- Y3Pd8Cu in Cm, No. 8, neutral carbon interstitial (C_i), 36-atom cell: GGA-PBEsol density of states N(E) averaged over approximately EF ± 0.4 eV 0.479 states/eV per atom
- Pd13Ni2 (100) surface in P-1, No. 2, 9.3 Å film: GGA-PBEsol density of states N(E) averaged over approximately EF ± 0.2 eV 1.751 states/eV per atom, spin polarisation of the electronic states near the Fermi level -39.16 %, largest atomic spin magnetic moment 1.011 μB